According to DFT (r2SCAN), Ti6GaGe (P-6m2) has a states at the Fermi level of 0.56 per eV per atom.
According to DFT (r2SCAN), CaCuSn<sub>4</sub> (Cmcm, No. 63) has a states at the Fermi level of 0.44 per eV per atom.
According to DFT (r2SCAN), Mg<sub>2</sub>Pd<sub>2</sub>Ga (C2/c, No. 15) has a states at the Fermi level of 0.31 per eV per atom.
According to DFT (r2SCAN), Y<sub>4</sub>SnGeN (Cmcm, No. 63) has a states at the Fermi level of 0.69 per eV per atom.
At the r2SCAN+rVV10 level, NaCeCuCl<sub>6</sub> (C2/c, No. 15) shows a states at the Fermi level of 1.02 per eV per atom.
At the DFT (r2SCAN) level, VMnFeGe (F-43m, No. 216) shows a states at the Fermi level of 0.067 per eV per atom.
At the r2SCAN+rVV10 level, Y<sub>3</sub>SnSe<sub>6</sub> (Cmc2<sub>1</sub>, No. 36) shows a states at the Fermi level of 0.16 per eV per atom.
According to DFT (r2SCAN), TiIr (Cmcm, No. 63) has a states at the Fermi level of 0.27 per eV per atom.
According to DFT (r2SCAN), Zr<sub>2</sub>TiNi<sub>3</sub>PdAs<sub>4</sub> (Pm, No. 6) has a states at the Fermi level of 0.20 per eV per atom.
At the DFT (r2SCAN) level, Ru<sub>2</sub>NbIn (Fm-3m, No. 225) shows a states at the Fermi level of 0.043 per eV per atom.
At the r2SCAN+rVV10 level, Tl<sub>2</sub>Mn<sub>3</sub>Te<sub>6</sub> (C2/m, No. 12) shows a states at the Fermi level of 0.39 per eV per atom.
At the DFT (r2SCAN) level, Ti2GaGe (P21/m) shows a states at the Fermi level of 0.49 per eV per atom.
According to DFT (r2SCAN), Ba<sub>2</sub>Zn<sub>2</sub>Si<sub>3</sub> (Cmcm, No. 63) has a states at the Fermi level of 0.40 per eV per atom.
According to DFT (r2SCAN), Hf<sub>3</sub>Fe<sub>2</sub>Si<sub>3</sub> (Cmcm, No. 63) has a states at the Fermi level of 0.42 per eV per atom.
According to r2SCAN+rVV10, LaYAsS (R3m, No. 160) has a states at the Fermi level of 0.33 per eV per atom.
At the DFT (r2SCAN) level, Au<sub>4</sub>In<sub>2</sub>Ge (P-1, No. 2) shows a states at the Fermi level of 0.34 per eV per atom.
According to DFT (r2SCAN), V<sub>2</sub>NiGa (Immm, No. 71) has a states at the Fermi level of 0.67 per eV per atom.
At the r2SCAN+rVV10 level, BaCa<sub>3</sub>Ni (Pmn2<sub>1</sub>, No. 31) shows a states at the Fermi level of 0.64 per eV per atom.
At the DFT (r2SCAN) level, CaSc<sub>2</sub>Ni<sub>2</sub> (P4/mbm, No. 127) shows a states at the Fermi level of 0.75 per eV per atom.
According to DFT (r2SCAN), Hf2Co4Ga3 (C2/m) has a states at the Fermi level of 0.32 per eV per atom.
According to DFT (r2SCAN), HfPt<sub>6</sub>Cu (P4/mmm, No. 123) has a states at the Fermi level of 0.88 per eV per atom.
At the r2SCAN+rVV10 level, Ba<sub>2</sub>CuZrSe<sub>5</sub> (Cmc2<sub>1</sub>, No. 36) shows a states at the Fermi level of 0.42 per eV per atom.
At the r2SCAN+rVV10 level, Mn<sub>2</sub>Te<sub>3</sub>Se (Pm, No. 6) shows a states at the Fermi level of 0.41 per eV per atom.
At the DFT (r2SCAN) level, Sc2CS (R-3m) shows a states at the Fermi level of 0.028 per eV per atom.